DFT results

LiTiV2O6 [Cm], -0.8% biaxial strain in the (100) plane; PET-OMat-S (machine-learned potential); energy relative to the unstrained structure: 0.580 meV per atom; mean biaxial stress (tension positive): -1.111 GPa
V2WGe6 [C222]; RPBE; ΔHf: 0.00 eV/atom